Calculated properties

Calculations on a (110)-oriented surface of monoclinic Ti6C3O2 (C2/m) (8.7 Å thin film) with DFT-HSE06 yield a calculated electronic band gap of 0.00 eV.
With DFT-PBEsol, we obtain for orthorhombic Co3Ca2O5 (Cmmm) a D(E) averaged from about 0.4 eV below to about 0.4 eV above EF of 0.783 states/eV per atom, a spin polarisation near the Fermi level of -68.33 % and a highest spin magnetic moment among all atomic sites of 1.501 μB.